Formula, System, Functional, Remark, Result
"tetragonal P4mm BaTiO3 (001) grown on a SrO-terminated SrRuO3(001) bottom electrode and capped with a Pd(001) top electrode, in short circuit", "N = 17 cation planes, TiO2 termination, cubic-perovskite SrRuO3 and fcc Pd strained into registry with the film, abrupt monodomain model, down-polarized, counting from the top interface", r2SCAN+rVV10, not checked against measurements, out-of-plane polar cation-anion offset in cation plane 7 0.13 Å; out-of-plane polar cation-anion offset in cation plane 8 0.11 Å; out-of-plane polar cation-anion offset in cation plane 9 0.13 Å; out-of-plane polar cation-anion offset in cation plane 10 0.11 Å; out-of-plane polar cation-anion offset in cation plane 11 0.13 Å; out-of-plane polar cation-anion offset in cation plane 12 0.11 Å
a shorted capacitor of wurtzite Zn0.67Mg0.33O (0001) between Rh(111) electrodes, "8 cation planes thick, ordered alloy with zigzag chains of the rarer cation, fcc Rh strained to fit the film, abrupt single-domain model, planes counted from the interface that the polarization points away from", r2SCAN+rVV10, not checked against measurements, out-of-plane polar cation-anion offset in cation plane 7 0.62 Å; out-of-plane polar cation-anion offset in cation plane 8 0.68 Å
a shorted capacitor of wurtzite AlN (0001) between Al(111) electrodes, "8 cation planes thick, fcc Al strained to fit the film, abrupt single-domain model, polarized from bottom to top, with one N vacancy in the layer of cation plane 3 from the bottom, one per 58 Å², neutral cell, planes counted from the interface that the polarization points away from", r2SCAN+rVV10, not checked against measurements; an electrode reconstructed, out-of-plane polar cation-anion offset in cation plane 7 0.60 Å; out-of-plane polar cation-anion offset in cation plane 8 0.64 Å
tetragonal PbZr0.5Ti0.5O3(001) thin film (space group P4mm) with iridium (001) top and bottom electrodes shorted together, "16 cation planes thick, ending in (Zr,Ti)O2 below and PbO above, ordered alloy, fcc Ir strained to fit the film, abrupt single-domain model, polarized away from the top interface, planes counted from the interface that the polarization points away from", r2SCAN+rVV10, not checked against measurements, out-of-plane polar cation-anion offset in cation plane 7 0.42 Å; out-of-plane polar cation-anion offset in cation plane 8 0.31 Å; out-of-plane polar cation-anion offset in cation plane 9 0.41 Å; out-of-plane polar cation-anion offset in cation plane 10 0.31 Å; out-of-plane polar cation-anion offset in cation plane 11 0.41 Å; out-of-plane polar cation-anion offset in cation plane 12 0.31 Å
wurtzite Al0.86Sc0.14N(0001) film sandwiched between two Ir(111) electrodes under short-circuit boundary conditions, "8 cation layers, cation-ordered alloy with the minority species in zigzag chains, face-centered cubic Ir strained into lattice match with the film, sharp-interface monodomain model, layers indexed from the interface at the tail of P", r2SCAN+rVV10, not checked against measurements, out-of-plane polar cation-anion offset in cation plane 7 0.57 Å; out-of-plane polar cation-anion offset in cation plane 8 0.60 Å
short-circuited RuO2(101)/AlN(0001)/RuO2(101) capacitor with a wurtzite film and O-terminated electrodes, "8 cation planes thick, rutile RuO2 strained to fit the film, single domain, polarized from bottom to top, with one N moved from the film's outermost layer into the electrode at the top interface, one per 50 Å², neutral cell, planes counted from the interface that the polarization points away from", r2SCAN+rVV10, not checked against measurements; an electrode reconstructed, out-of-plane polar cation-anion offset in cation plane 7 0.56 Å; out-of-plane polar cation-anion offset in cation plane 8 0.58 Å
tetragonal BaTiO3(001) thin film (space group P4mm) with chromium (001) top and bottom electrodes shorted together, "16 cation planes thick, ending in TiO2 below and BaO above, bcc Cr strained to fit the film, abrupt single-domain model, polarized away from the top interface, reached by spontaneous reversal from the opposite polarity, planes counted from the interface that the polarization points away from", r2SCAN+rVV10, not checked against measurements, out-of-plane polar cation-anion offset in cation plane 7 0.14 Å; out-of-plane polar cation-anion offset in cation plane 8 0.15 Å; out-of-plane polar cation-anion offset in cation plane 9 0.13 Å; out-of-plane polar cation-anion offset in cation plane 10 0.14 Å; out-of-plane polar cation-anion offset in cation plane 11 0.12 Å; out-of-plane polar cation-anion offset in cation plane 12 0.13 Å
slab of hexagonal wurtzite AlN(0001) in contact on both sides with the (0001) surface of short-circuited ruthenium electrodes, "8 cation planes thick, hcp Ru strained to fit the film, abrupt single-domain model, with 1 N added for each outermost cation at its top interface, polarized away from the top interface, planes counted from the interface that the polarization points away from", r2SCAN+rVV10, not checked against measurements, out-of-plane polar cation-anion offset in cation plane 7 0.59 Å; out-of-plane polar cation-anion offset in cation plane 8 0.63 Å
a shorted capacitor of wurtzite Al0.67Sc0.33N (0001) between Mo(110) electrodes, "8 cation planes thick, ordered alloy with zigzag chains of the rarer cation, at -2% biaxial strain, bcc Mo strained to fit the film, abrupt single-domain model, planes counted from the interface that the polarization points away from", r2SCAN+rVV10, not checked against measurements; the electrode is strained by up to 6.3%, out-of-plane polar cation-anion offset in cation plane 7 0.59 Å; out-of-plane polar cation-anion offset in cation plane 8 0.62 Å
wurtzite Al0.67Sc0.33N(0001) film sandwiched between two Pd(001) electrodes under short-circuit boundary conditions, "8 cation layers, cation-ordered alloy with the minority species in zigzag chains, face-centered cubic Pd strained into lattice match with the film, sharp-interface monodomain model, layers indexed from the interface at the tail of P", r2SCAN+rVV10, not checked against measurements; the electrode is strained by up to 6.7%; an electrode reconstructed, out-of-plane polar cation-anion offset in cation plane 7 0.47 Å; out-of-plane polar cation-anion offset in cation plane 8 0.54 Å